First-principles data

- Ga4CO4 [Cmc2_1]: PBEsol (remark: doubtful) hole effective mass (harmonic mean over directions) 0.791 m_0
- P2SSe2 [C2/m], at p = 0.5 GPa: r²SCAN+D3(BJ) hole effective mass (harmonic mean over directions) 0.276 m_0